| compound | symmetry | case | theory | work function [eV] |
|---|---|---|---|---|
| Pd6Te (palladium telluride) | R-3m | (0001)-oriented surface | DFT (r2SCAN) | 4.7 |
| intermetallic Pd2Ga(100) surface | Pnma | - | DFT (r2SCAN) | 4.4 |